First-principles data

α-quartz silicon(IV) oxide (P3_221, trigonal), hafnium-fluorine pair (Hf_Si–F_O), net spin moment: 0 μB for charge +1, 1 μB for charge 0, metastable defect configuration for charge 0 by DD-r2SCAN (remark: it has rearranged away from the named sites; one charge is never the lowest (negative U); such values missed their lab check) => E_rel (q = +1, from the q = 0 geometry) 2.07 eV, E_rel (q = 0, from the q = +1 geometry) 1.92 eV
monoclinic hafnium(IV) oxide (P2_1/c, monoclinic), hydrogen-vacancy pair (H_i–V_O), 3-coordinate O site, mean O–Hf bond length 2.08 Å, spin-only moments 1 μB (charge +2) and 0 μB (charge +1), charge +2 in a higher-lying local minimum by DD-r2SCAN (remark: one charge is never the lowest (negative U); the pair isn't bound at some charges; such values missed their lab check) => E_rel (q = +2, from the q = +1 geometry) 0.71 eV, Huang–Rhys S of the final charge state +2 after a vertical transition at the geometry of charge state +1 20, effective phonon frequency ħΩ for charge state +2 in the +2/+1 configuration coordinate diagram 26 meV, E_rel (q = +1, from the q = +2 geometry) 1.33 eV, Huang–Rhys S of the final charge state +1 after a vertical transition at the geometry of charge state +2 40, effective phonon frequency ħΩ for charge state +1 in the +2/+1 configuration coordinate diagram 29 meV
sapphire (aluminum(III) oxide), substitutional rhenium impurity at the aluminum site, total spin moment of 1 μB in the -3 charge state and 0 μB in the -4 charge state by DFT (r2SCAN) (remark: one charge is never the lowest (negative U); an unsure charge correction; such values missed their lab check) => E_rel (q = -3, from the q = -4 geometry) 1.32 eV, Huang–Rhys S of the final charge state -3 after a vertical transition at the geometry of charge state -4 35, effective phonon frequency ħΩ for charge state -3 in the -3/-4 configuration coordinate diagram 29 meV, E_rel (q = -4, from the q = -3 geometry) 1.25 eV, Huang–Rhys S of the final charge state -4 after a vertical transition at the geometry of charge state -3 27, effective phonon frequency ħΩ for charge state -4 in the -3/-4 configuration coordinate diagram 36 meV
4H-SiC (P63mc), P on Si's site next to a vacancy of C, on the quasi-cubic site of C and the quasi-cubic site of Si, net spin 0 μB at charge +1 and 1 μB at charge 0, in a metastable form at charge +1 by hybrid DFT (HSE06) (remark: such values missed their lab check) => E_rel (q = +1, from the q = 0 geometry) 0.53 eV, Huang–Rhys S of the final charge state +1 after a vertical transition at the geometry of charge state 0 13, effective phonon frequency ħΩ for charge state +1 in the +1/0 configuration coordinate diagram 37 meV, E_rel (q = 0, from the q = +1 geometry) 0.51 eV, Huang–Rhys S of the final charge state 0 after a vertical transition at the geometry of charge state +1 11, effective phonon frequency ħΩ for charge state 0 in the +1/0 configuration coordinate diagram 39 meV
elemental silicon, nitrogen-germanium pair (N_i–Ge_Si), total spin moment of 0 μB in the +1 charge state and 1 μB in the 0 charge state by DFT (r2SCAN) (remark: such values missed their lab check) => E_rel (q = +1, from the q = 0 geometry) 0.16 eV, Huang–Rhys S of the final charge state +1 after a vertical transition at the geometry of charge state 0 9.2, effective phonon frequency ħΩ for charge state +1 in the +1/0 configuration coordinate diagram 17 meV, E_rel (q = 0, from the q = +1 geometry) 0.10 eV, Huang–Rhys S of the final charge state 0 after a vertical transition at the geometry of charge state +1 4.3, effective phonon frequency ħΩ for charge state 0 in the +1/0 configuration coordinate diagram 22 meV
β-Si3N4 (P63/m), P on Si's site next to interstitial O, net spin 1 μB at charge 0 and 0 μB at charge -1 by DD-r2SCAN (remark: it has rearranged away from the named sites; such values missed their lab check) => E_rel (q = 0, from the q = -1 geometry) 0.95 eV, Huang–Rhys S of the final charge state 0 after a vertical transition at the geometry of charge state -1 12, effective phonon frequency ħΩ for charge state 0 in the 0/-1 configuration coordinate diagram 70 meV, E_rel (q = -1, from the q = 0 geometry) 1.01 eV, Huang–Rhys S of the final charge state -1 after a vertical transition at the geometry of charge state 0 12, effective phonon frequency ħΩ for charge state -1 in the 0/-1 configuration coordinate diagram 78 meV
aluminium nitride, substitutional phosphorus impurity at the aluminum site, total spin moment of 1 μB in the -3 charge state and 0 μB in the -4 charge state by DFT (r2SCAN) (remark: one charge is never the lowest (negative U); an unsure charge correction; one charge would lose its carrier to a band; such values missed their lab check) => E_rel (q = -3, from the q = -4 geometry) 0.79 eV, Huang–Rhys S of the final charge state -3 after a vertical transition at the geometry of charge state -4 14, effective phonon frequency ħΩ for charge state -3 in the -3/-4 configuration coordinate diagram 49 meV, E_rel (q = -4, from the q = -3 geometry) 0.83 eV, Huang–Rhys S of the final charge state -4 after a vertical transition at the geometry of charge state -3 14, effective phonon frequency ħΩ for charge state -4 in the -3/-4 configuration coordinate diagram 50 meV
cubic diindium trioxide, vacancy-gallium pair (V_In–Ga_In), 6-fold O-coordinated In site (mean distance 2.19 Å) and 6-fold O-coordinated In site (mean distance 2.19 Å), total magnetic moment 0 μB for q = -1 and 1 μB for q = -2, metastable configuration for q = -1 by DFT (r2SCAN) (remark: a lower electronic state was found; one charge is never the lowest (negative U); such values missed their lab check) => E_rel (q = -1, from the q = -2 geometry) 1.21 eV
gallium mononitride, vacancy-beryllium pair (V_Ga–Be_Ga), total spin moment of 2 μB in the -2 charge state and 1 μB in the -3 charge state by hybrid DFT (HSE06) (remark: the pair isn't bound at some charges; such values missed their lab check) => E_rel (q = -2, from the q = -3 geometry) 0.54 eV, Huang–Rhys S of the final charge state -2 after a vertical transition at the geometry of charge state -3 13, effective phonon frequency ħΩ for charge state -2 in the -2/-3 configuration coordinate diagram 36 meV, E_rel (q = -3, from the q = -2 geometry) 0.64 eV, Huang–Rhys S of the final charge state -3 after a vertical transition at the geometry of charge state -2 14, effective phonon frequency ħΩ for charge state -3 in the -2/-3 configuration coordinate diagram 40 meV